Calculated properties

Compound & Symmetry & Case & expt. & Functional & Electron effective mass [m_e] \\
\hline
GeSi2N4 & Pm & - & - & GFN1-xTB (tight binding) & 0.89 \\
InAlPAs & Pm, No. 6 & +3% uniaxial strain along [010], other dimensions held & - & DFT-r2SCAN & 0.11 \\
alpha-LiGaO2 & - & +2.4% uniaxial strain along [11-20], other dimensions held & - & DFT-r2SCAN & 0.41 \\
cadmoselite (CdSe) & - & - & electron mass 0.13 m_e (mean value) & DFT-PBE & 0.05 \\